Simulation summary

CuAl2-type CrSb2 (I4/mcm), (101) surface, 4.3 Å film
functional: PBE
work function: 3.99 eV